Computed values

With TASK, we obtain for CsKHgPb (space group Ama2) (remark: doubtful) a hole effective mass (harmonic mean over directions) of 1.577 mₑ.
Calculations on Ba3SiS (space group Imma) with SG4 yield a hole effective mass (harmonic mean over directions) of 0.534 mₑ, a GH of 10.11 GPa, a Young's modulus E in the Hill approximation of 27.16 GPa, a Hill-averaged Poisson ratio of 0.344 and a longitudinal wave velocity of the polycrystalline aggregate of 3.233 km s⁻¹.
Calculations on CSe2 (space group Pa-3) (under 3 GPa pressure) with rVV10 yield a hole effective mass (harmonic mean over directions) of 0.731 mₑ.
Calculations on Ge8H26Al2N4 (space group P-1) with LDA yield a hole effective mass (harmonic mean over directions) of 2.268 mₑ.
With r2SCAN, we obtain for SrZrP2O8 (space group P-3m1) a hole effective mass (harmonic mean over directions) of 2.240 mₑ.
Calculations on SrCaSn2O6 (space group P4/mmm) with PBEsol (remark: doubtful) yield a hole effective mass (harmonic mean over directions) of 0.997 mₑ.
With r2SCAN+rVV10, we obtain for InTeCl (space group C2/m) (remark: doubtful: the cells may differ in a second way, such as a distortion that only some of them made, so their differences needn't come from the stated change) a hole effective mass (harmonic mean over directions) of 0.805 mₑ.
With LDA, we obtain for Li2SrGeSe4 (space group I-42m) (under 1 GPa pressure) a hole effective mass (harmonic mean over directions) of 0.536 mₑ.
Calculations on Rb2CaSnTe4 (space group I-42m) with r2SCAN (remark: doubtful) yield a hole effective mass (harmonic mean over directions) of 1.217 mₑ.
Calculations on LuBiH2O2S2 (space group Pm) (on the lattice of YLuH2O2S2) with HLE16 (remark: doubtful) yield a hole effective mass (harmonic mean over directions) of 0.369 mₑ.
Calculations on Ag2TiWO6 (space group R3) with r2SCAN yield a hole effective mass (harmonic mean over directions) of 1.989 mₑ.
With r2SCAN+D3(BJ), we obtain for GeH3Cl (space group Cmc21) (under 1 GPa pressure) (remark: doubtful) a hole effective mass (harmonic mean over directions) of 1.192 mₑ.
Calculations on Ba6MoWO12 (space group R-3) ((10-10) in-plane biaxial strain of -2%) with r2SCAN (remark: doubtful) yield a hole effective mass (harmonic mean over directions) of 3.845 mₑ.
With TASK, we obtain for Ag2UO4 (space group I4/mmm) a hole effective mass (harmonic mean over directions) of 1.200 mₑ.
Calculations on Tl2PbZn2S4 (space group C2/m) with r2SCAN yield a hole effective mass (harmonic mean over directions) of 0.685 mₑ.
Calculations on ordered CdSe0.75Te0.25 (space group Cm) ((100) in-plane biaxial strain of +2.4%) with vdW-DF-cx yield a hole effective mass (harmonic mean over directions) of 0.169 mₑ, a total energy per atom referenced to zero strain of 7.476 meV/atom and an average in-plane stress (σxx + σyy)/2 (tensile > 0) of 1.668 GPa.
With vdW-DF, we obtain for Mn4P2O9 (space group Pnma) a hole effective mass (harmonic mean over directions) of 2.416 mₑ and a maximum atom-resolved spin moment of 4.596 Bohr magnetons.
With mTASK, we obtain for zinc-blende CdS (space group F-43m) (+3% uniaxial strain along [110], other dimensions held) a hole effective mass (harmonic mean over directions) of 0.486 mₑ. In experiments on unstrained CdS (wurtzite, zincblende), the hole mass is 0.8 m_e (300 K).
With r2SCAN, we obtain for YIrH6 (space group R-3m) a hole effective mass (harmonic mean over directions) of 0.308 mₑ.
With r2SCAN, we obtain for In3ScO6 (space group R-3) (in the unit cell of Y3ScO6) a hole effective mass (harmonic mean over directions) of 2.253 mₑ, a GH of 53.18 GPa, a Young's modulus E in the Hill approximation of 137.1 GPa, an elastic tensor component C11 of 190.2 GPa and an elastic tensor component C12 of 79.57 GPa.
With TASK, we obtain for RbKLi2Cd2Te4 (space group C222) a hole effective mass (harmonic mean over directions) of 0.566 mₑ.
With TASK, we obtain for Ba3HfMn2O9 (space group P3m1) (remark: doubtful) a hole effective mass (harmonic mean over directions) of 1.483 mₑ.
With PBEsol, we obtain for Na2MgSnS4 (space group I-42m) (remark: doubtful) a hole effective mass (harmonic mean over directions) of 0.774 mₑ.
With r2SCAN+D4, we obtain for BiSBr (space group Pnma) (in the unit cell of BiSI) (remark: doubtful) a hole effective mass (harmonic mean over directions) of 2.083 mₑ.